Calculated properties

When I4/mcm Ta2B (001)/P4/nmm PrOBr (001) is calculated with r²SCAN+rVV10 (remark: this method failed a lab check: work of separation), the work of separation W_sep is 0.74 J m-2.

We ran r²SCAN+rVV10 on the interface between TiN (001) and PtSi (111) and found that its work of separation W_sep is 1.68 J m-2, its min(W_sep, 2γ_metal) is 1.68 J m-2, its contact angle θ is 93 degrees and its interfacial distance is 1.90 Å.